crystal; symmetry; case; method; calculated smallest direct gap [eV]; expt.
B8 barium oxide; -; uniaxial [1-100] strain of +1.2%; DFT-PBEsol; 2.422; unstrained BaO (NaCl type, Fm-3m): smallest direct gap = 3.98 eV (single crystal, 2 K, direct gap at X point)
PbSn4GeS2Te4; Cm, no. 8; -; hybrid DFT (HSE06); 0.416; -
B3N2P; I-4m2; -; hybrid DFT (HSE06); 2.644; -
tin monosulfide; P3m1, no. 156; -; r2SCAN+rVV10; 1.584; SnS (orthorhombic, Pnma): smallest direct gap = 1.3 eV